Compound  System  Functional  Remark  Kinetic isotope effect on the forward rate, hydrogen over deuterium (at 125 °C)  Kinetic isotope effect on the forward rate, hydrogen over deuterium (at 400 °C)
C₃-back-bonded Si dangling bond near the polar-face interfaces of nitrided SiO2 with 4H-SiC  0.7 Å into the 4H-SiC from interface 1, the Si face, (0001), of 4H-SiC against nitrided SiO2, total charge 0, reaction: Si-H → H in one of that atom's back bonds  r2SCAN + harmonic transition-state theory  one path at one site in one model; only H's modes are counted; no tunnelling; the same calculation in HSE06 missed its lab check  1.9  1.6
Ga dangling bond backed by two As atoms and one O atom near the Al2O3 interface with the cation-terminated (001) face of In0.5Ga0.5As  0.5 Å into the In0.5Ga0.5As from interface 2, the lower cation-terminated (001) face of In0.5Ga0.5As against Al2O3, total charge 0, reaction: among the atoms of Ga-H + H′2, a step that breaks In-H and H-H and forms Ga-H, In-O and H-H  r2SCAN + harmonic transition-state theory  one path at one site in one model; a more direct path may be much lower; the reactants have a lower arrangement; only H's modes are counted; no tunnelling; not checked against measurements  1.5  1.6